Computed values

Within r²SCAN+D3(BJ), the (101) surface of IrO2 (P42/mnm) (10.3 Å film) is found to have a density of states within about 0.2 eV of the Fermi level of 0.506 states/eV per atom. Within HSE06, LaYGeSe (R3m) is found to have a calculated band gap of 0.00 eV. Within HSE06, Sr₃In₄Al₂ (C2/m) is found to have a density of states within about 0.2 eV of the Fermi level of 0.330 states/eV per atom. Within HSE06, an As_Sb⁰ center in Zr₁₀CrSb₄As (C2) (pure-element reservoirs, 32-atom supercell) (remark: doubtful: it includes the strain energy of another functional's geometry) is found to have a defect formation energy of -0.36 eV. Within r²SCAN+D3(BJ), the (010) surface of Cd2OS (Cm) (9.7 Å film) is found to have a surface energy of 0.72 J/m². A (11-20)-oriented surface of YbHg₂ (P6/mmm) (thickness t = 9.7 Å) was studied in PBEsol, where its work function equals 3.93 eV. Within LDA, a Mo_In center (site 2 of 2) in epsilon-InSe (substitution level 1/16) (remark: doubtful: the moment doesn't fit the electron count, so bands are partly filled on this k-mesh) is found to have a calculated gap between filled and empty levels of 0.000 eV. Within HSE06, a (110) film of WRh8 (about 11 Å thick ({100} on the underlying cubic axes), with Pd for the outermost Rh) is found to have a calculated band gap of 0.00 eV. Within r2SCAN, a neutral N vacancy (site 1 of 2) in Sc2N (R-3m) (24-atom cell, N-rich) is found to have a defect formation energy of 4.99 eV. A (100)-oriented surface of Ir₈Pd (I4/mmm) (thickness t = 8.1 Å) was studied in r2SCAN, where its density of states within about 0.2 eV of the Fermi level equals 1.175 states/eV per atom. An Au_Pt center (site 1 of 3) in Sr₂HfPt₄Ge₃ (C222) (substitution level 1/12) was studied in r²SCAN+rVV10 (remark: doubtful: it includes the strain energy of another functional's geometry), where its substitution energy equals 0.79 eV. A (110)-oriented surface of FeRh₂In (Fm-3m) (thickness t = 4.4 Å) was studied in r2SCAN, where its net moment equals 1.13 μB per atom. Within PBEsol, La₃Pd₂NiSn₃ (P-62m) is found to have a bulk modulus of 92 GPa. Ta₇Cr₆ (R-3m) was studied in HSE06, where its calculated band gap equals 0.00 eV. Within r²SCAN+rVV10, a (010)-oriented surface of monoclinic NiWO₄ (thickness t = 5.6 Å) (remark: not the ground state) is found to have a net moment of 0.33 μB per atom. A (11-20)-oriented surface of Au₂CuSn₃ (P6₃22) (thickness t = 7.4 Å) was studied in HISS (remark: doubtful), where its density of states within about 0.2 eV of the Fermi level equals 0.480 states/eV per atom.